Computed values

reduced-density amorphous InGaZnO4 (ρ = 5.24 g cm⁻³), H atom (neighbours Zn at 1.75 Å (which has 2 O), In at 1.81 Å (4 O); nearest O at 2.74 and 2.81 Å) at an O vacancy holding one H (charge -1; as H on metal; the missing O was bonded to 1 In and 2 Zn; nearest metals Zn at 1.9 Å, In at 2.4 Å, Zn at 2.8 Å, Ga at 3.2 Å and Ga at 3.4 Å) by r2SCAN (remark: such values missed their lab check, which had only other elements; a learned potential made the glass; metals trap two of the electrons, and in HSE06 such forms are almost never as stable as charge +1; the sign means little, as η is near 1) → ²H quadrupolar coupling constant (C_Q) 0.040 MHz, η (EFG) 0.95